First-principles data

The reaction O-H* + Al(acac)3 → O-Al(acac)2* + Hacac (first ligand exchange) on hydroxylated α-Al2O3(0001), with 15.3 bridging OH per nm² (1.37 nm² cell) was studied in rev-vdW-DF2//r²SCAN+rVV10 (remark: not checked against measurements; other bonds change too), where its overall reaction energy ΔE (isolated reactants → isolated products) equals 0.06 eV, its ΔE_rxn from separated reactants to products still adsorbed on the surface equals -0.40 eV and its desorption energy E_des of the gaseous product equals 0.47 eV.